First-principles data

| crystal | space group | system | functional | result |
|---|---|---|---|---|
| NaCu2O4 | I41/a | (110) surface | r²SCAN+U+rVV10 | surface energy 0.60 J/m2 |
| LiGdSn | P63mc | interstitial H | r2SCAN meta-GGA | change of the cell's net moment with one H atom added 0.34 μB |
| GdCu₁₁AlNb₃O₁₆ | P1 | - | r2SCAN meta-GGA | formation energy -1.59 eV/atom |
| HfTi₂Mo₃C₆ | P6₃22 | - | r2SCAN meta-GGA | formation energy -0.62 eV/atom |